Formula  Case  Functional  Remark  Result
amorphous phase of HfAl$_2$O$_5$  one Ar atom, at one cell's lowest site, centred 2.27 Å from the nearest atom of the undisturbed glass, closest contact Ar to O 2.67 Å, at rest  r2SCAN+rVV10  a learned potential made the glass  Bader charge of Ar -0.04 e; largest displacement of an atom of the glass 0.42 Å; strain energy of the glass 0.42 eV
additional Ar atom in a-Ti$_{35}$Al$_{15}$N$_{50}$  in one cell, at the most stable site, with nearby atoms N 2.80, Al 2.87, N 3.03, N 3.04, Al 3.06, N 3.09, Al 3.11, Ti 3.14, N 3.15, N 3.17, Ti 3.32, Ti 3.43, Ti 3.74, Ti 4.02 Å away  r2SCAN meta-GGA  a most stable site has a host atom moved to another place, and a lower one may have been missed; a learned potential made the glass  Bader charge of Ar -0.09 e; rough partial volume of Ar 2.7 Å³; largest displacement of a host atom (one of N) 3.48 Å